First-principles data

Task: estimate the r2SCAN+D3(BJ) result for Bi substituting for S in In2S3 (R-3c) (1 in 18) (remark: doubtful: the moment doesn't fit the electron count, so bands are partly filled on this k-mesh).
Answer: net spin moment of the cell 0.750 μB and largest spin moment on one atom 0.210 μB

Q: What does GGA-PBEsol give for a P-for-C substitution in Si3C (P-6m2) (1 in 8)?
A: The density of states within about 0.4 eV of the Fermi level is 0.167 states/eV per atom.

As measured, undoped LiNbO3 (trigonal, R3c) has a band gap of 4.0 eV.
Task: estimate the HSE06 result for a Se-for-Nb substitution in ilmenite-type LiNbO3 (R-3) (1 in 8).
Answer: calculated widest gap near the Fermi level 2.519 eV, calculated gap between filled and empty levels 1.499 eV, net spin moment of the cell 1 μB and largest spin moment on one atom 0.160 μB

Task: estimate the GGA-PBEsol result for an In-for-Al substitution in Ca2MgAl3 (R-3m) (1 in 24).
Answer: substitution energy -0.2 eV

Q: What does PET-OMat-S (machine-learned potential) give for VPd2NiGe2 (P2_1/m)?
A: The volume is 14 Å³ per atom.

Task: estimate the r2SCAN+rVV10 result for a μ-phase Ta6Ni7(10-11) slab (12.3 Å film).
Answer: work function 4.4 eV

Task: estimate the PET-MAD-S 1.6 (machine-learned potential) result for Ge3SeS2 (Ima2) (remark: doubtful: it includes the strain energy of another functional's geometry).
Answer: energy of formation -0.1 eV per atom

Q: What does HSE06+D3(BJ) give for Sb4SeS2Te3 (Cm) (remark: doubtful: it includes the strain energy of another functional's geometry)?
A: The energy of mixing from Sb4Se3Te3 and Sb4S3Te3 in the R3m structure is -1.656 meV/atom.

Q: What does MVS give for a (001)-cut slab of AuIn (about 13 Å thick, with Sn for the outermost In)?
A: The work function is 4.5 eV.

Task: estimate the HSE06+D3(BJ) result for a neutral Se-site vacancy (site 4 of 4) in ordered PtSe1.6Te0.4 (P-3m1) (45-atom cell, from the pure elements) (remark: doubtful: it includes the strain energy of another functional's geometry).
Answer: defect formation energy 2.5 eV

Q: What does rVV10 give for Bi3Sb9Se10Cl2Te6 (P1) (far pair) (remark: doubtful: the cells may differ in a second way, such as a distortion that only some of them made, so their differences needn't come from the stated change)?
A: The interaction energy of the pair (negative for attraction) is 0.060 eV.

Task: estimate the HSE06 result for Ti2Pt6CuAg3 (Cm).
Answer: volume 15 Å³ per atom

Q: What does r2SCAN0 give for CsAu3S2 (P-3m1)?
A: The calculated widest gap near the Fermi level is 3.852 eV and the calculated gap between filled and empty levels is 3.852 eV.

Task: estimate the HSEsol result for TlCdSbCl6 (P312).
Answer: calculated band gap 3.7 eV

Q: What does HISS give for Mn2FeRuNi2Ga2 (P-4m2) (remark: doubtful)?
A: The energy of mixing from MnRuNiGa and MnFeNiGa in the F-43m structure is -117.5 meV/atom.

Q: What does MS-B86bl give for a neutral Cs-site vacancy in Cs2TeCl4Br2 (I4/mmm) (36-atom cell, from the pure elements) (remark: doubtful: it includes the strain energy of another functional's geometry)?
A: The defect formation energy is 4.5 eV.